First-principles data

HISS predicts that rhombohedral Mg$_{4}$SnSe$_{2}$Te$_{3}$ (No. 160) has a calculated band gap of 0.5 eV. GGA-PBEsol predicts that La2Pd2PBiO2 (P4mm) has an atomic volume of 19 A^3/atom. r2SCAN+rVV10 predicts that tetragonal ScSi$_{2}$NbO$_{8}$ (No. 82) has a reciprocal of the direction-averaged inverse hole effective mass of 1.485 m0. SCAN+rVV10 gives Ba2Ca2BiTe2Br (I4/mmm) (remark: doubtful: the cell and its end members may not have kept one structure) an alloy formation enthalpy from the I4/mmm parent compounds Ba$_{4}$BiTe$_{2}$Br and Ca$_{4}$BiTe$_{2}$Br of 64.23 meV/atom. PET-MAD-S 1.6+D3(BJ) (machine-learned potential) gives cubic PoO$_{2}$ (No. 225) (under biaxial strain of +1% in the (001) plane) (remark: without LO-TO splitting) a maximum zone-center phonon frequency (no LO-TO splitting) of 464 cm⁻¹. r2SCAN+D4 gives orthorhombic ordered Ba$_{0.25}$Sr$_{0.75}$HN (No. 44) a lowest q = 0 optical phonon frequency ν$_{opt}$ (minus sign if imaginary) of 89.82 cm⁻¹, a mean electronic dielectric constant ε$_{∞}$ of 4.106 and a static refractive index n(0) averaged over directions of 2.026. SevenNet-0 (machine-learned potential) predicts that orthorhombic SrCO$_{3}$ (No. 44) has a ΔE$_{f}$ of -2.3 eV per atom. In experiments on SrCO3 (Pnma), the formation enthalpy is -1220.1 kJ/mol (298 K). r²SCAN predicts that monoclinic AgAu$_{5}$In (No. 8) has a ΔE$_{f}$ of -0.1 eV per atom. r²SCAN predicts that monoclinic ordered Al$_{0.5}$In$_{0.5}$P$_{0.5}$Sb$_{0.5}$ (No. 8) has a ΔE$_{f}$ of -0.4 eV per atom. r²SCAN gives TiIr2Cu (I4/mmm) a ΔE$_{f}$ of -0.5 eV per atom. r²SCAN gives monoclinic PtAuBi$_{3}$ (No. 11) a ΔE$_{f}$ of -0.1 eV per atom. LDA predicts that trigonal Sc$_{2}$AuGa$_{3}$ (No. 156) has a near-Fermi-level density of states (DOS, window half-width ≈ 0.2 eV) of 0.268 states/eV per atom. r²SCAN predicts that tetragonal Ca$_{2}$LaAgF$_{8}$ (No. 139) has a CBM effective mass of 0.62 m0. PET-OMat-S (machine-learned potential) gives tetragonal PtCuZn (No. 107) (remark: without LO-TO splitting) a maximum zone-center phonon frequency (no LO-TO splitting) of 210 cm⁻¹. PET-OMat-S (machine-learned potential) gives HfMo5Ga2 (P-4m2) a bulk modulus K of 187 GPa. MACE-MPA-0 (machine-learned potential) predicts that tetragonal Y$_{3}$RhZn$_{2}$ (No. 123) has a bulk modulus K of 69 GPa.